| crystal | space group | case | functional | result |
|---|---|---|---|---|
| SrGeP2O8 | C2/m | +2.4% biaxial strain in the (001) plane, other dimensions held | HSE06+BSE | binding energy of the lowest direct exciton 1.237 eV; reflectance at 589 nm 7.471 %; refractive index at 589 nm 1.752 |
| trigonal Ba2CN2H2 | P-3m1, #164 | - | HSE06+BSE | binding energy of the lowest direct exciton 0.890 eV; energy of the lowest bright exciton 3.442 eV; refractive index at 589 nm with excitons 2.076 |
| CS2 | Cmce | - | G0W0+BSE | binding energy of the lowest direct exciton 2.996 eV; energy of the lowest bright exciton 5.344 eV; refractive index at 589 nm with excitons 1.762 |
| rhombohedral Ba3As2O8 | R-3m, #166 | - | HSE06+BSE | binding energy of the lowest direct exciton 1.084 eV; refractive index at 589 nm with excitons 1.907 |